{"formula": "YScCSe", "sg": "P-6m2, No. 187", "xc": "GGA-PBEsol", "remark": "doubtful", "room-temperature resistivity [micro-ohm cm]": 96.3}
{"formula": "W3Cu", "sg": "Immm, No. 71", "xc": "GGA-PBEsol", "room-temperature resistivity [micro-ohm cm]": 27.1}
{"formula": "NbO", "sg": "Pm-3m, No. 221", "xc": "r²SCAN", "room-temperature resistivity [micro-ohm cm]": 18.4, "lab value": "resistivity = 13 μΩ cm (NaCl type, 300 K)"}
{"formula": "TiVGe2Si2", "sg": "F222", "xc": "r²SCAN", "room-temperature resistivity [micro-ohm cm]": 16.5}
{"formula": "BaSrAgZn", "sg": "R3m", "xc": "r²SCAN", "room-temperature resistivity [micro-ohm cm]": 37.8}
{"formula": "V3Mo3Ge2", "sg": "R32, No. 155", "xc": "r²SCAN", "room-temperature resistivity [micro-ohm cm]": 48.6}
{"formula": "Hf3CuAl3Si2", "sg": "P-62m", "xc": "r²SCAN", "remark": "doubtful", "room-temperature resistivity [micro-ohm cm]": 61.9}
{"formula": "ZrTiSi4", "sg": "Amm2", "xc": "r²SCAN", "room-temperature resistivity [micro-ohm cm]": 22.0}